Computed values

RuO2 [P42/mnm] by DFT (PBE) -> density of states within about 0.2 eV of the Fermi level 0.595 states/eV per atom
θ-Al$_{2}$Cu [I4/mcm, No. 140] by DFT (PBE) -> density of states within about 0.2 eV of the Fermi level 0.338 states/eV per atom
NaCl-type cadmium(II) selenide by DFT (PBEsol) (remark: doubtful) -> density of states within about 0.2 eV of the Fermi level 0.200 states/eV per atom
W$_{3}$NbSe$_{2}$Te$_{6}$ [Pm, No. 6], two-dimensional (2D) nanosheet, 1-layer slab by PBE+D3(BJ) -> density of states within about 0.2 eV of the Fermi level 0.263 states/eV per atom
hcp Pd [P63/mmc], (10-10) surface, 19.2 Å film by DFT (PBE) -> density of states within about 0.2 eV of the Fermi level 2.319 states/eV per atom
GaBi, (110) film, about 9 Å thick, with P for the outermost Bi by DFT (PBEsol) (remark: doubtful) -> density of states within about 0.2 eV of the Fermi level 0.108 states/eV per atom
Hf2ZrCN2 [P-3m1], (10-10) surface, 8.4 Å film by DFT (PBE) -> density of states within about 0.2 eV of the Fermi level 0.326 states/eV per atom
Ge$_{3}$C(11$\bar{2}$0) surface [P3m1, No. 156], 9.0-Å-thick slab by revPBE+D3(BJ) -> density of states within about 0.2 eV of the Fermi level 0.232 states/eV per atom
WMo$_{2}$(10$\bar{1}$0) surface [P$\bar{3}$m1, No. 164], 15.4-Å-thick slab by r2SCAN meta-GGA -> density of states within about 0.2 eV of the Fermi level 0.577 states/eV per atom
nickel disilicide, (111)-oriented film, around 9 angstroms thick, outermost silicon swapped out for vanadium by BLYP -> density of states within about 0.2 eV of the Fermi level 0.601 states/eV per atom, spin polarisation near the Fermi level 64.77 %, largest spin moment on one atom 1.134 μB
La$_{2}$Ni$_{2}$In(100) surface [P4/mbm, No. 127], 11.3-Å-thick slab by DFT-LDA -> density of states within about 0.2 eV of the Fermi level 0.787 states/eV per atom
CV$_{2}$(010) surface [Pbcn, No. 60], 8.5-Å-thick slab by DFT (PBEsol) -> density of states within about 0.2 eV of the Fermi level 0.819 states/eV per atom
δ′-dititanium nitride(001) surface [I4$_{1}$/amd, No. 141], 11.1-Å-thick slab by DFT (PBE) -> density of states within about 0.2 eV of the Fermi level 0.628 states/eV per atom
tetragonal IrV by DFT (PBEsol) -> density of states within about 0.2 eV of the Fermi level 1.071 states/eV per atom, mean Fermi velocity 4.544 10⁵ m/s
V$_{2}$HfTa$_{2}$C$_{5}$(010) surface [Immm, No. 71], 6.6-Å-thick slab by DFT (PBE) -> density of states within about 0.2 eV of the Fermi level 0.321 states/eV per atom
Fe$_{3}$Sn(0001) surface [P6$_{3}$/mmc, No. 194], 4.3-Å-thick slab by DFT (PBEsol) -> density of states within about 0.2 eV of the Fermi level 1.132 states/eV per atom, spin polarisation near the Fermi level -61.26 %, largest spin moment on one atom 2.508 μB